Computed values

Compound, System, Method, Remark, Result
Cl_O in amorphous In-Ga-Zn-O (In:Ga:Zn = 2:1:2), "charge +1, as a chloride ion, with Cl bonded to Zn at 2.43 Å, In at 2.63 Å, In at 2.80 Å", r2SCAN meta-GGA, a learned potential made the glass, highest harmonic wavenumber of the defect with the host atoms frozen 224 cm-1; Bader charge on that Cl atom -0.65 e
"TiO₂:Ga,Ta (rutile, 4 Ga_Ti + 4 Ta_Ti in 8 f.u.)", "lowest arrangement found, stress-free, space group P-421m, the ideal rutile cell's axes a ≤ b", PBEsol on r2SCAN+rVV10 geometries, this method missed its lab check, optical relative permittivity parallel to a 5.10; clamped-ion permittivity along the b axis 5.10; optical-frequency dielectric constant for E ∥ c 5.45